{"formula": "quartz (silica)", "sg": "#154", "case": "Ag-for-Si substitution, charge 0, spin 1/2, about C2 symmetry", "xc": "PBEsol on HSE06 geometries", "remark": "HSE06, which gave the structure, may spread the hole too far", "spin population summed over all Ag atoms [electrons]": 0.23, "spin population summed over all O atoms [electrons]": 0.76, "spin population summed over all Si atoms [electrons]": 0.01}
{"formula": "ZnO (zinc oxide)", "case": "Ag-for-Zn substitution, charge 0, spin 1/2, about C3v symmetry", "xc": "PBEsol on HSE06 geometries", "spin population summed over all Ag atoms [electrons]": 0.34, "spin population summed over all O atoms [electrons]": 0.59, "spin population summed over all Zn atoms [electrons]": 0.07}